compound  space group  case  functional  result
ZrSnSe₄  P-3m1, #164  (0001) plane strained biaxially by +1%  PBE+D3(BJ)  energy relative to the unstrained cell 1.761 meV/atom; mean in-plane stress, positive in tension 1.251 GPa
wurtzite InAs  -  uniaxial strain ε = -2% along [1-100]  PET-OMAD-S (machine-learned potential)  energy relative to the unstrained cell 2.327 meV/atom; uniaxial stress, positive in tension -1.292 GPa
chalcopyrite CdSiAs₂  I-42d, #122  (001) in-plane biaxial strain of +4.5%, no out-of-plane cell relaxation  PET-OMat-S+D3(BJ) (machine-learned potential)  energy relative to the unstrained cell 39.67 meV/atom; mean in-plane stress, positive in tension 5.295 GPa
MgInAlO₄  R3m, #160  uniaxial strain ε = -2.4% along [0001]  SevenNet-l3i5 (machine-learned potential)  energy relative to the unstrained cell 3.926 meV/atom; uniaxial stress, positive in tension -4.514 GPa
SiGe  P63mc  -3% biaxial strain in the (0001) plane  Tersoff (force field)  energy relative to the unstrained cell 25.33 meV/atom; mean in-plane stress, positive in tension -6.545 GPa
GaAs  -  -4.5% strain along [111], no Poisson relaxation  PET-OMAD-S (machine-learned potential)  energy relative to the unstrained cell 19.66 meV/atom; uniaxial stress, positive in tension -6.329 GPa
FeCo6Pt  P4/mmm  +1.5% biaxial strain in the (110) plane, other dimensions held  PET-OMat-S (machine-learned potential)  energy relative to the unstrained cell 6.409 meV/atom; mean in-plane stress, positive in tension 5.814 GPa
V₃Mn₃Sn₂  Pm, #6  uniaxial strain ε = -2% along [010]  MACE-MPA-0 (machine-learned potential)  energy relative to the unstrained cell 2.857 meV/atom; uniaxial stress, positive in tension -3.094 GPa
Sc₆InN₇  Immm, #71  shear strain of +6.75% between the [100] and [001] directions  LDA  energy relative to the unstrained cell 23.24 meV/atom; shear stress 9.953 GPa
P4S5  P21/m  -0.75% uniaxial strain along [001]  PET-OMAD-S+D3(BJ) (machine-learned potential)  energy relative to the unstrained cell 0.075 meV/atom; uniaxial stress, positive in tension -0.144 GPa
TiTa3Co8  P-4m2  -3% biaxial strain in the (001) plane, other dimensions held  EAM (force field)  energy relative to the unstrained cell 31.91 meV/atom; mean in-plane stress, positive in tension -13.90 GPa
In₃AlP₄  R3m, #160  (0001) plane strained biaxially by -2%  GFN1-xTB (tight binding)  energy relative to the unstrained cell 8.155 meV/atom; mean in-plane stress, positive in tension -2.614 GPa